Q: What does PBEsol give for CsLiCdSe₂ (cesium lithium cadmium selenide) [I4̄m2]?
A: The compression modulus is 25 GPa.

Q: What does PBEsol give for a neutral iridium-on-gallium antisite defect (Ir_{Ga}) in intermetallic Hf₅IrGa₂ [Fmmm] (32-atom simulation cell)?
A: The electronic density of states near the Fermi level (within about 0.4 eV) is 0.976 states/eV per atom.

Q: What does r2SCAN give for O substituting for N in a sheet of HfNAt (1 in 8) (remark: doubtful)?
A: The net spin magnetisation per cell is 0.333 Bohr magnetons and the maximum local spin moment is 0.022 Bohr magnetons.

Q: What does SevenNet-l3i5+D3(BJ) (machine-learned potential) give for a neutral O vacancy (6-fold site) in Na6S2O9 [I4/mmm] (34-atom cell, from the pure elements)?
A: The defect formation enthalpy ΔHf is 5.1 eV.

Task: estimate the r2SCAN+SOC result for intermetallic NbW₂Mo (110) [Fm3̄m] (thickness t = 4.5 Å).
Answer: work function φ 4.5 eV

Task: estimate the HSE06 result for AuCu3-type YPd₃ (111) (thickness t = 4.7 Å).
Answer: electronic density of states near the Fermi level (within about 0.2 eV) 0.369 states/eV per atom

Task: estimate the PET-MAD-S 1.6 (machine-learned potential) result for Hf₂GaN (hafnium gallium nitride) [R3̄m].
Answer: atomic volume 15 Å3/atom

Q: What does PBEsol give for intermetallic Ni₂Cu₄Al (112̄0) [R3m] (thickness t = 5.1 Å)?
A: The work function φ is 4.5 eV.

Q: What does MS2 give for BaSrLaFeO6 [F-43m] (remark: not the ground state)?
A: The calculated band gap Eg is 0.9 eV.

Q: What does PET-OMat-S (machine-learned potential) give for intermetallic IrNi₄Zn₅ (110) [P4/mmm] (thickness t = 8.3 Å)?
A: The specific surface energy is 1.5 J/m².

Q: What does SOGGA give for the (100) surface of K2MgSnTe4 [I-42m] (8.6 Å film)?
A: The E_vac − E_CBM is 4.0 eV.

Q: What does HISS give for intermetallic Ti₄Ir₂Co [R3̄m]?
A: The total magnetic moment per atom is 0.1 Bohr magnetons per atom.

Q: What does MACE-MPA-0 (machine-learned potential) give for HfNbCSn (112̄0) [P3̄m1] (thickness t = 4.9 Å)?
A: The specific surface energy is 1.9 J/m².

Q: What does r2SCAN+rVV10 give for substitutional rhenium on the magnesium site (Re_{Mg}) in spinel Mg₂SiO₄ (site fraction 1/8)?
A: The net spin magnetisation per cell is 1 Bohr magnetons and the maximum local spin moment is 0.626 Bohr magnetons.

Task: estimate the PBEsol result for a (001) slab of ReTe₂ (rhenium telluride) (~13 Å thick, outermost Te replaced by S).
Answer: work function φ 5.0 eV

Q: What does LDA give for Ga₂Ge₂O₇ (010) [P2₁/c] (thickness t = 4.9 Å)?
A: The E_vac − E_CBM is 5.9 eV.

Q: What does TASK give for a neutral gallium-site vacancy (V_{Ga}) (site 3 of 3) in Ga₆PAs₅ [P31m] (36-atom simulation cell)?
A: The calculated width of the largest electronic gap close to EF is 1.520 eV and the calculated E_gap (HOMO-LUMO) is 0.000 eV.

Q: What does HSE06 give for substitutional gallium on the aluminum site (Ga_{Al}) in H-phase Ti₂AlN (site fraction 1/8)?
A: The electronic density of states near the Fermi level (within about 0.4 eV) is 0.332 states/eV per atom.

Q: What does r2SCAN+SOC give for CuGaOS (001) [P2₁/c] (thickness t = 14.7 Å)?
A: The E_vac − E_CBM is 4.1 eV.

Q: What does LDA give for substitutional rhodium on the nickel site (Rh_{Ni}) in intermetallic TiCoNiCu [F4̄3m] (site fraction 1/8)?
A: The electronic density of states near the Fermi level (within about 0.4 eV) is 0.591 states/eV per atom.

Task: estimate the TM result for 1T-CoSe₂ (remark: doubtful: it includes the strain energy of another functional's geometry).
Answer: E_f -0.3 eV per atom
Experiment gives CoSe2 (Pa-3) a formation enthalpy of -105.5 kJ/mol, or -0.3645 eV/atom (298.15 K, selected mean of calorimetric and electrochemical cell values).

Task: estimate the PBEsol result for intermetallic MnIr₂Ni₆ (001) [P1̄] (thickness t = 10.8 Å) (remark: not the ground state).
Answer: work function φ 4.7 eV

Q: What does MACE-MPA-0 (machine-learned potential) give for substitutional tellurium on the bromine site (Te_{Br}) in Li₄CuNBr₂ [Immm] (site fraction 1/10)?
A: The ΔE_sub is 1.4 eV.

Task: estimate the PET-MAD-S 1.6 (machine-learned potential) result for a neutral Ge-on-Pd antisite in Sc2Pd2Ge3 [P21/m] (28-atom cell, from the pure elements).
Answer: defect formation enthalpy ΔHf 2.1 eV

Q: What does r2SCAN give for the (010) face of LaMoO₄ (lanthanum molybdenum oxide) [C2/c] (thickness t = 5.7 Å)?
A: The avg. NN distance rNN is 1.909 Å, the height difference between the highest and lowest nuclei in the film is 4.752 Å and the shortest nearest-neighbor distance is 1.794 Å.

Q: What does PBEsol give for Ti6AsPO [Cm]?
A: The vL (polycrystal) is 7.252 km s⁻¹, the S-wave velocity of the polycrystalline material is 4.053 km s⁻¹ and the Debye temperature from elastic constants is 559.6 K.

Task: estimate the HSE06 result for intermetallic Ir₂Rh₉Pt [P4/mmm].
Answer: electronic density of states near the Fermi level (within about 0.4 eV) 0.915 states/eV per atom

Task: estimate the HSE06 result for Bi₃Te₂Se₂ (110) [C2/m] (thickness t = 4.2 Å) (remark: doubtful: it includes the strain energy of another functional's geometry).
Answer: specific surface energy 0.2 J/m²

Q: What does PBEsol give for ZrOsAs (zirconium osmium arsenide) [P6̄2m]?
A: The electronic density of states near the Fermi level (within about 0.2 eV) is 0.616 states/eV per atom.

Q: What does r2SCAN give for the (001) face of La₂WN₄ (lanthanum tungsten nitride) [Fddd] (thickness t = 13.1 Å)?
A: The IP is 5.1 eV.

Q: What does HSE06 give for intermetallic Ca₂Au₂Zn (100) [P4/mbm] (thickness t = 3.7 Å)?
A: The calculated band gap Eg is 0.0 eV.

Task: estimate the HSE06 result for a neutral gallium-on-arsenic antisite defect (Ga_{As}) (next to 1 Ga and 5 In) in In₄Ga₃As₂Sb₅ [P1] (28-atom simulation cell).
Answer: electronic density of states near the Fermi level (within about 0.4 eV) 0.432 states/eV per atom